Simulation summary

Crystal; Case; Theory; Remark; Result
amorphous InGaZnO_x (In/Ga/Zn molar ratio 2/3/1); In atom (bonded to 5 O at 2.07 to 2.33 Å), defect-free, melt-quenched sample 4; r2SCAN; "such values missed their lab check, which had only other elements; a learned potential made the glass"; "quadrupole coupling C_Q of ¹¹⁵In 211 MHz; field-gradient asymmetry η 0.25"
single Ir atom adsorbed at the B step edge (triangular microfacet) of Hf(0001); -; r2SCAN+rVV10; "this method missed its lab check on barriers; the adatom is metastable, as it's lower once it enters or rearranges the surface; the slab's magnetism may be an artefact"; "hopping barrier on the upper terrace 0.273 eV; hopping barrier along the step's foot 0.274 eV"
OH-terminated α-Al2O3(1-102) with 4.1 terminal OH nm⁻² and 4.1 bridging OH nm⁻²; "gain peak (mostly the bend of OH bonded to three Al; the 2nd highest in wavenumber of 3 such) in the infrared difference spectrum (after less before, reacting groups only, field normal to the surface, 20 cm-1 line width) of the step O-H* + HfCl4 → O-HfCl3* + HCl, simulation cell of 1.2 nm²"; r2SCAN+rVV10; "such values missed their lab check in r2SCAN+rVV10; the product may have lower forms"; harmonic wavenumber 1212 cm-1
SiO2 on the basal planes of 4H-SiC; "C atom (bonded to 4 Si at 1.86 to 1.90 Å; 3.2 Å from the defect's centre; 0.7 Å into the 4H-SiC from the interface at the C face (000-1) of 4H-SiC) at Si on C's site (charge 0; 0.4 Å into the 4H-SiC from the interface at the C face (000-1) of 4H-SiC) in a stack"; r2SCAN ΔSCF on HSE06 geometries; "atoms' shifts narrowly missed their lab check; one small model of the interface"; core-level C 1s binding-energy shift (relative to the same atom without the defect) -0.02 eV
antipolar Pbca phase of ZrO2; epitaxially strained to the (101) plane of the polar phase at +1% biaxial strain, in its own lowest-energy orientation; HSE06 on r2SCAN+rVV10 geometries; not checked against measurements; "highest filled level relative to the polar Pca21 film's (aligned at the anions) -0.12 eV; lowest empty level relative to the polar Pca21 film's (aligned at the anions) -0.22 eV"
a-In-Ga-O (cation ratio In:Ga = 1:5); "In atom (bonded to 6 O; 4.00 Å from the defect) at an O vacancy holding one H (charge -1; as H on metal; the missing O was bonded to 3 Ga; nearest metals Ga at 1.6 Å, Ga at 1.8 Å, Ga at 2.5 Å, Ga at 3.4 Å and Ga at 3.6 Å)"; HSE06 on r2SCAN geometries; "such values missed their lab check, which had only other elements; a learned potential made the glass; metals trap two of the electrons, and in HSE06 such forms are almost never as stable as charge +1; the sign means little, as η is near 1"; quadrupole coupling C_Q of ¹¹⁵In 219 MHz
amorphous InGaZnO_x (In/Ga/Zn molar ratio 4/1/1); In atom (bonded to 6 O at 2.08 to 2.29 Å), defect-free, melt-quenched sample 5; r2SCAN; "such values missed their lab check, which had only other elements; a learned potential made the glass"; "quadrupole coupling C_Q of ¹¹⁵In -122 MHz; field-gradient asymmetry η 0.55"
Ru(acac)3* + H* → Ru(acac)2* + Hacac* on Ru(10-15); Hacac: acetylacetone (enol), acac: acetylacetonate; harmonic transition-state theory on r2SCAN+rVV10//rev-vdW-DF2; "the same calculation in rev-vdW-DF2 missed its lab check on barriers; the path may rise further; the barrier may be far too high, as the path may not begin at the reactant's lowest pose; only an estimate, as no saddle converged"; "log10 of the forward rate constant in s⁻¹ (200 °C, per site at unit coverages) 6.5; log10 of the forward rate constant in s⁻¹ (300 °C, per site at unit coverages) 7.5; log10 of the forward rate constant in s⁻¹ (400 °C, per site at unit coverages) 8.2; log10 of the backward rate constant in s⁻¹ (300 °C, per site at unit coverages) -1.2"
Si-terminated HfSi(210) (lattice constants b < c < a) with adsorbed SiClF2; -; r2SCAN+rVV10//rev-vdW-DF2; the same calculation in rev-vdW-DF2 missed its lab check; formation energy (against HF(g), SiH4(g), HCl(g) and H2(g)) -4.89 eV
AlP (F-43m) at 6.25% S occupancy of the P site (1.5×10²¹ S atoms per cm³); neutral dopants in a periodic supercell, undoped r2SCAN lattice parameters, without SOC; HSE06 on r2SCAN geometries; not checked against measurements; dopant scattering potential for electrons (rms matrix element times cell volume, between states 1.15 Å⁻¹ apart and 0.00 eV from the band edge) 49 eV Å³
wurtzite gallium nitride; B substitutional on Ga complexed with a Mn substitutional on Ga, charge +2, spin 1, about Cs symmetry, nucleus: Mn with 4 N at 1.69 to 1.85 Å, part of the defect and with the most spin; PBEsol on HSE06 geometries; "transition-metal guests' couplings missed their lab check; the orbital term is left out, and may be large"; "isotropic ⁵⁵Mn hyperfine coupling a -82.5 MHz; axial ⁵⁵Mn hyperfine coupling b (A∥ = a + 2b) -27.6 MHz"
unfunctionalized (10-10) face of ZnO in the wurtzite structure; "surface Zn atom (bonded to 3 O, and to O of the adsorbate; 0.1 Å above the adsorbate-free surface's top heavy atom) beside reacted acetic acid (split into C2H3O2 (on Zn) and H (on O)), θ = 0.75 nm⁻²"; r2SCAN ΔSCF on r2SCAN+rVV10 geometries; other products may be lower; "core-level Zn 2p3/2 binding-energy shift (relative to the substrate's own line) -0.02 eV; initial-state part of the Zn 2p3/2 shift (relative to the substrate's own line) -0.24 eV; final-state (screening) part of the Zn 2p3/2 shift (relative to the substrate's own line) 0.22 eV"
Ga:ZrO2 in the antipolar Pbca phase, 6.25 cation% Ga, with compensating V_O on 1.56% of O sites; epitaxially strained to the (111) plane of the polar phase at 0% biaxial strain, in its own lowest-energy orientation, single Zr30Ga2O63 SQS; r2SCAN; not checked against measurements; "shortest edge of the pseudocubic cell 5.034 Å; middle edge of the pseudocubic cell 5.098 Å; longest edge of the pseudocubic cell 5.256 Å"
gaseous PMe2(NHtBu); name: (tert-butylamino)dimethylphosphine; binary-encounter-Bethe (BEB) theory on G0W0 levels//ωB97X-D3(BJ); not checked against measurements; electron energy at the peak of the ionization cross section 70 eV
layered hexagonal (held flat) ZnO with Li on 16.7% of the cation sites and In on 16.7% of the cation sites; stress-free, one quasi-random Zn32Li8In8O48 cell; r2SCAN; not checked against measurements; "lattice constant a 3.477 Å; lattice constant c 4.475 Å"
H diffusion along the coincidence interface of Mo(110) with Si-terminated 3C-SiC(111); matched at 6:5 surface cells, rotated by 19.5°, SiC strained by 2.3% and 0.2%; RPBE; "the same calculation in r2SCAN missed its lab check; an idealized interface"; "activation energy including any defect formation (along [-111]) 0.46 eV; activation energy including any defect formation (along [1-12]) 0.46 eV; activation energy in the easiest direction minus the bulk's 0.30 eV; activation energy in the easiest direction minus the bulk's, plus the segregation energy -0.41 eV"